- amorphous Ga-Zn oxide (Ga:Zn = 1:2), O atom (bonded to 1 Ga and 2 Zn; 3.07 Å from the defect) at interstitial H (charge +1; as a hydroxyl; nearest metals Ga at 2.4 Å, Zn at 2.5 Å, Zn at 2.6 Å, Ga at 2.8 Å and Zn at 3.1 Å): r2SCAN meta-GGA (remark: such values missed their lab check; a learned potential made the glass) oxygen-17 quadrupolar coupling C_Q 5.03 MHz, electric field gradient asymmetry parameter 0.18
- gas-phase dissociation YCl3(OMe2) → YCl2(OMe2) + Cl: ωB97M-V//ωB97X-D3(BJ) (remark: not checked against measurements) ΔE_diss(0 K) 5.69 eV
- bare RuAl(110), C atom (bonded to 2 H and 2 C) of intact adsorbed CpH, coverage 1.00 per nm²: r2SCAN ΔSCF on r2SCAN+rVV10 geometries (remark: its lab check passed, but had no case like this) binding energy Eb of the carbon 1s level with respect to the Fermi energy after calibration to one experimental line 284.36 eV
- the gas-phase reaction GaFCl2 → GaCl2 + F: ωB97M-V//PBE0-D3(BJ) (remark: not checked against measurements) BDE at 298 K 500.8 kJ mol⁻¹, reaction Gibbs free energy at 298 K and 1 bar 460 kJ mol⁻¹, reaction Gibbs free energy at 500 K and 1 bar 432 kJ mol⁻¹, reaction Gibbs free energy at 700 K and 1 bar 404 kJ mol⁻¹
- gas-phase reaction SiF(CH3)3 → SiF(CH3)2 + CH3: a collision-limit estimate on CCSD(T)//PBE0-D3(BJ) with Lindemann falloff (remark: not checked against measurements) log10 of the upper-bound first-order rate constant (s⁻¹) at 300 °C under 100 Pa of N₂ -17.1
- Si(100)-(2×1), with one H on each dimer atom, etch step (*Si)2SiF2 + H2O2(g) → (*Si)SiF2(OH) + *Si(OH) (H2O2 breaking the Si-Si back bond; once the site has reacted with 1 HF), 1.18 nm² cell: r2SCAN+rVV10 ZPE correction to the reaction energy (separated reactants → product) 0.08 eV
- GaAs, Gd incorporated on the Ga sublattice, neutral point defects, number density 1·10²⁰ cm⁻³: r2SCAN + T-matrix and Boltzmann transport (remark: this method missed its lab check) lattice thermal conductivity at room temperature with a boundary scattering length of 20 nm 5.35 W/mK, lattice thermal conductivity at room temperature with a boundary scattering length of 100 nm 9.59 W/mK, lattice thermal conductivity at room temperature with a boundary scattering length of 1000 nm 14.2 W/mK
- a shorted capacitor of tetragonal (P4mm) BaTiO3 (001) between RuO2-ended SrRuO3(001) electrodes, 17 cation planes thick, ending in BaO, cubic perovskite SrRuO3 strained to fit the film, abrupt single-domain model, with Sr in place of all the outermost cations at its top interface, polarized toward the top interface, planes counted from the interface that the polarization points away from: r2SCAN+rVV10 (remark: not checked against measurements) out-of-plane polar shift between the cation and anion sublattices at cation layer 7 0.07 Å, out-of-plane polar shift between the cation and anion sublattices at cation layer 8 0.09 Å, out-of-plane polar shift between the cation and anion sublattices at cation layer 9 0.07 Å, out-of-plane polar shift between the cation and anion sublattices at cation layer 10 0.09 Å, out-of-plane polar shift between the cation and anion sublattices at cation layer 11 0.07 Å, out-of-plane polar shift between the cation and anion sublattices at cation layer 12 0.09 Å
- aqueous [GaCl4]⁻, tetrahedral, singlet: ωB97M-V/SMD//B3LYP-D4 with no outer waters IAO partial charge of Ga 0.76 e, IAO atomic charge averaged over the Cl ligands -0.44 e
- bare monoclinic HfO2(001), etch step HBr(g) → Br (on 2 Hf) + H (on 1 O) (HBr splitting its H-Br bond, starting over Hf and O), 1.06 nm² cell: RPBE//r2SCAN+rVV10 (remark: not checked against measurements; other bonds change too; the surface is metastable, as it has a lower form) relative energy of the most energetically favourable product found for the same dissociation (separated reactants taken as zero, bonding possibly unlike that in the equation) -2.01 eV
- Mo (110), bare, reaction aniline → C6H6N* + H* (by C-H scission), cell footprint 1.12 nm², gas pressure set to 10 Pa: transition-state theory on optB88-vdW//r2SCAN+rVV10 (remark: r2SCAN+rVV10 missed its lab check on sticking probabilities; with estimated vibrations) log10(k/s⁻¹) from the adsorbed state at 250 °C 6.0
- methylated amorphous SiO₂ with 2.8 × 10¹⁴ Si-CH₃/cm² and 1.4 × 10¹⁴ OH/cm² (SiOCH model), reaction C-H* + RuO4 → C-(RuO4·H)* at a full inhibitor layer of butyltrihydroxysilane (bound by Si(nBu)(OH)3 → SiC4H11O3* + H*; 2.8 per nm²), A = 1.45 nm² per cell: r2SCAN+rVV10 (remark: not checked against measurements; one patch of a glass that a learned potential made; the slab may have a lower form) adsorbed-product state energy with respect to the isolated reactants -0.85 eV
- cyclo[CH(O)CHCHCHCH]* + O* → cyclo[CCHCH(O)CHCH]* + OH* on Ir(211): harmonic transition-state theory on rev-vdW-DF2 (remark: this method missed its lab check on barriers; a much lower path may exist) log10 of the forward rate constant in s⁻¹ at 200 °C, per site at unit coverages -7.8, log10 of the forward rate constant in s⁻¹ at 300 °C, per site at unit coverages -4.2, log10 of the forward rate constant in s⁻¹ at 400 °C, per site at unit coverages -1.6, log10 of the reverse rate constant in s⁻¹ at 300 °C, per site at unit coverages 1.3
- gaseous AlH2(SiH3)⁻, doublet, anion of: dihydrido(silyl)aluminium: ωB97X-D3(BJ) Hirshfeld atomic charge of Al -0.13 e, Hirshfeld net atomic charge of each hydrogen atom bonded only to the central aluminum atom -0.23 e, Hirshfeld charge on SiH3 -0.40 e, unpaired spin population on aluminum from Hirshfeld analysis 0.78, Hirshfeld spin population ρ_spin of each single-atom H substituent on the central Al 0.04, silyl Hirshfeld spin population 0.15
- orthorhombic (Pca2_1) ZrO₂(001) ferroelectric capacitor with Mo(110) electrodes at zero bias, 4 cation planes thick, bcc Mo strained to fit the film, abrupt single-domain model, polarization counted from cubic fluorite, polarity named as it started, planes counted from the interface that the polarization points away from: r2SCAN+rVV10 (remark: not checked against measurements; the film didn't stay uniform, so its phase and any polarization are only the starting ones) mean Bader charge per cation in cation plane 1 2.44 e, mean Bader charge per cation in cation plane 2 2.68 e, mean Bader charge per cation in cation plane 3 2.67 e, mean Bader charge per cation in cation plane 4 2.29 e
- YAl₂ (Fd-3m): RPBE (remark: not checked against measurements) electron-phonon mass enhancement parameter λ 0.359, λtr 0.375, Allen-Dynes logarithmic average phonon frequency 21.1 meV
- regular Al-O bond near the interface of Al2O3 on Ge(001), 0.9 Å into the amorphous Al2O3 from interface 1, the upper (001) face of Ge against Al2O3, total charge 0, reaction: Al-O + H2 → Al-H + H-O: r2SCAN + transition-state theory with a kT/h prefactor (remark: one path at one site in one model; not checked against measurements) log10(kf/s⁻¹) with zero-point energy correction at 125 °C -16.8, log10(kf/s⁻¹) with zero-point energy correction at 400 °C -4.4
- gas-phase dissociative electron attachment e⁻ + Ta(NtBu)(NMe2)2 → Ta(NMe2)2 + NtBu⁻: B2GP-PLYP-D3(BJ)//ωB97X-D3(BJ) (remark: not checked against measurements) thermodynamic threshold (T = 0 K) 5.92 eV
- Cl substituting for Si at the coincidence interface of tetragonal MoSi2(110) with Ti(0001), area per solute 0.71 nm², surface cell ratio 4:9, relative rotation 0.1°, residual Ti strain 2.8% / 2.5%: r2SCAN meta-GGA (remark: this method missed its lab check; an idealized interface, with no sites tried inside the Ti; a lower structure may exist; a lower, rearranged form isn't counted; the conductor would break within itself first) effect of solute on work of separation, per solute atom, Rice-Wang (positive = cohesion-enhancing, negative = embrittling), Ti-side fracture surface carrying the solute -4.29 eV, change in work of separation per unit area (solute on the Ti fracture surface) -0.97 J/m²
- Os (P6₃/mmc), freestanding [2-1-10]-oriented nanowire, 1.23 nm in diameter,, periodic cell containing 23 atoms: r2SCAN meta-GGA (remark: this method missed its lab check on elements' work functions; magnetic here, unlike the bulk, perhaps spuriously) WF 5.06 eV
- TaN (P-6m2), WC-type structure, under a constant hydrostatic pressure of 8 GPa, in tension along [2-1-10], other stresses relaxed, stress and strain counted from the hydrostatic state: r2SCAN meta-GGA volume change at 1% tensile strain 0.6 %, volume change at 2.5% tensile strain 1.4 %, volume change at 5% tensile strain 2.9 %, volume change at 7.5% tensile strain 4.3 %, volume change at 10% tensile strain 5.7 %, volume change at 12.5% tensile strain 7.1 %
- gas-phase reaction Ru(C6H6)(tmm) → Ru(tmm) + C6H6, tmm: trimethylenemethane: a collision-limit estimate on ωB97M-V//PBE0-D3(BJ) with Lindemann falloff (remark: not checked against measurements; unsure, as CCSD(T) disagrees) log10 of the upper-bound first-order rate constant (s⁻¹) at 300 °C under 100 Pa of N₂ -6.5
- NbCl₂ on Si-terminated NbSi₂(10-12): optB88-vdW//rev-vdW-DF2 (remark: the same calculation in rev-vdW-DF2 missed its lab check; the surface itself rearranges) E_f [reference phases: Nb(s), HCl(g), H₂(g)] -3.33 eV
- zinc blende GaN with As on 8.33% of the anion sites, Ga₄₈N₄₄As₄ supercell, zero stress: DFT-LDA (remark: not checked against measurements) energy relative to the wurtzite phase 6.2 meV per formula unit